Computed values

a-Al2O3 with an OH site density of 7.2 sites/nm², reaction Mo(cht)(CO)3 → Mo(cht)(CO)2* + CO (Mo(cht)(CO)3 = tricarbonyl(cycloheptatriene)molybdenum) at a full inhibitor layer of aniline (bound by aniline + OH* → C6H6N* + H2O; 4.5 per nm²), less one molecule per cell,, 1.11 nm² slab cell, gas phase at 10 Pa | transition-state theory on rev-vdW-DF2//r2SCAN+rVV10 (remark: not checked against measurements; from a constrained structure, not a true saddle; one patch of a glass that a learned potential made; the slab has a lower form; with estimated vibrations) | log10 k_fwd (k_fwd in s⁻¹, adsorbed reactant) at 250 °C: -35.6
pristine Cu(111), reaction AlMe2(OiPr) → AlMe(OiPr)* + Me* (AlMe2(OiPr) = isopropoxodimethylaluminium) at a full inhibitor layer of acetic acid (bound by AcOH → C2H3O2* + ½ H2; 6.7 per nm²), 1.48 nm² slab cell, gas phase at 10 Pa | transition-state theory on optB88-vdW//r2SCAN+rVV10 (remark: not checked against measurements; a higher saddle may lie on the way; an unconfirmed saddle; the inhibitors move aside, over an unknown barrier; with estimated vibrations) | log10 k_fwd (k_fwd in s⁻¹, adsorbed reactant) at 250 °C: 1.3
methylated amorphous SiO2 (a model of SiOCH), with 2.8 Si-CH3 and 1.4 OH per nm², reaction [C4H12NSi]* + RuCpEt(CO)2 → [C4H12NSi]Ru(C5H5)Et(CO)* + CO (RuCpEt(CO)2 = dicarbonyl(cyclopentadienyl)(ethyl)ruthenium) at a full inhibitor layer of bis(dimethylamino)dimethylsilane (bound by SiMe2(NMe2)2 + H* → SiC4H12N* + C2H7N; 0.7 per nm²), 1.45 nm² cell, gas at 10 Pa | transition-state theory on optB88-vdW//r2SCAN+rVV10 (remark: not checked against measurements; from a constrained structure, not a true saddle; one patch of a glass that a learned potential made; the slab may have a lower form; with estimated vibrations) | log10 k_fwd (k_fwd in s⁻¹, adsorbed reactant) at 250 °C: -11.4
pristine Mo(110), reaction phenol → C6H5O* + H* (by C-H scission), 1.12 nm² slab cell, gas phase at 10 Pa | transition-state theory on rev-vdW-DF2//r2SCAN+rVV10 (remark: this method missed its lab check on sticking probabilities; with estimated vibrations) | log10 k_fwd (k_fwd in s⁻¹, adsorbed reactant) at 250 °C: 5.7
amorphous Si3N4 surface with 4.3 NH2 nm⁻² and 4.3 NH nm⁻², reaction Mo(CO)6 → MoC6O6(NH2)* (in which the surface's Si-N bond parts, with what it took from the surface in brackets) at a full inhibitor layer of HCOOH (bound by HCOOH + NH2* → CHO2* + NH3; 4.3 per nm²), less one molecule per cell,, 1.16 nm² slab cell, gas phase at 10 Pa | transition-state theory on ωB97M-V//r2SCAN+rVV10 (remark: not checked against measurements; an unconfirmed saddle; its edge-sharing tetrahedra may be unusually reactive; one patch of a glass that a learned potential made; the slab has a lower form; with estimated vibrations) | log10 k_fwd (k_fwd in s⁻¹, adsorbed reactant) at 250 °C: -4.6
pristine W(110), reaction [CHO2]* + Hf(NMe2)4 → NMe2* + [CHO2]Hf(NMe2)3* (Hf(NMe2)4 = tetrakis(dimethylamido)hafnium) at a full inhibitor layer of HCOOH (bound by HCOOH → CHO2* + ½ H2; 7.4 per nm²), less one molecule per cell,, 1.48 nm² slab cell, gas phase at 10 Pa | transition-state theory on optB88-vdW//r2SCAN+rVV10 (remark: not checked against measurements; an unconfirmed saddle; with estimated vibrations) | log10 k_fwd (k_fwd in s⁻¹, adsorbed reactant) at 250 °C: -10.0
amorphous TiO2 with 4.1 OH per nm², reaction O-H* + MoO2(acac)2 → O-MoO(OH)(acac)2* (MoO2(acac)2 = bis(acetylacetonato)dioxomolybdenum), 1.46 nm² cell, gas at 10 Pa | transition-state theory on optB88-vdW//r2SCAN+rVV10 (remark: r2SCAN+rVV10 missed its lab check on sticking probabilities; a higher saddle may lie on the way; a lower path may exist; a lower, reacted state exists; one patch of a glass that a learned potential made; with estimated vibrations) | log10 k_fwd (k_fwd in s⁻¹, adsorbed reactant) at 250 °C: 1.8
a-HfO2 with an OH site density of 6.7 sites/nm², reaction [C6H5N]H* + Ru(EtCp)2 → [C6H5N]Ru(EtCp)* + EtCpH (Ru(EtCp)2 = bis(ethylcyclopentadienyl)ruthenium) at a full inhibitor layer of aniline (bound by aniline + OH* → C6H6N* + H2O; 4.2 per nm²), less one molecule per cell,, 1.19 nm² slab cell, gas phase at 10 Pa | transition-state theory on optB88-vdW//r2SCAN+rVV10 (remark: not checked against measurements; one patch of a glass that a learned potential made; with estimated vibrations) | log10 k_fwd (k_fwd in s⁻¹, adsorbed reactant) at 250 °C: -12.5
bare Ru(0001), reaction [C2H3O2]* + Hf(MeCp)2Me(OMe) → Me* + [C2H3O2]Hf(MeCp)2(OMe)* (Hf(MeCp)2Me(OMe) = methoxo(methyl)bis(methylcyclopentadienyl)hafnium) at a full inhibitor layer of acetic acid (bound by AcOH → C2H3O2* + ½ H2; 7.6 per nm²), less one molecule per cell,, 1.57 nm² cell, gas at 10 Pa | transition-state theory on optB88-vdW//r2SCAN+rVV10 (remark: not checked against measurements; a higher saddle may lie on the way; an unconfirmed saddle; with estimated vibrations) | log10 k_fwd (k_fwd in s⁻¹, adsorbed reactant) at 250 °C: -12.0
bare TiN(100) surface, reaction HfCl4 → HfCl3* + Cl* at a full inhibitor layer of butylphosphonic acid (bound by BuPO3H2 → PC4H10O3* + ½ H2; 5.6 per nm²), 1.78 nm² slab cell, gas phase at 10 Pa | transition-state theory on rev-vdW-DF2//r2SCAN+rVV10 (remark: not checked against measurements; from a constrained structure, not a true saddle; its electronic state is in doubt; with estimated vibrations) | log10 k_fwd (k_fwd in s⁻¹, adsorbed reactant) at 250 °C: -63.9
amorphous Ta2O5 with 4.7 OH per nm², reaction [C6H5N]H* + Hf(NMe2)4 → [C6H5N]Hf(NMe2)3* + HNMe2 (Hf(NMe2)4 = tetrakis(dimethylamido)hafnium) at a full inhibitor layer of aniline (bound by aniline + OH* → C6H6N* + H2O; 3.9 per nm²), less one molecule per cell,, 1.27 nm² cell, gas at 10 Pa | transition-state theory on ωB97M-V//r2SCAN+rVV10 (remark: not checked against measurements; from a constrained structure, not a true saddle; one patch of a glass that a learned potential made; the slab has a lower form; the true top may be higher; with estimated vibrations) | log10 k_fwd (k_fwd in s⁻¹, adsorbed reactant) at 250 °C: 1.7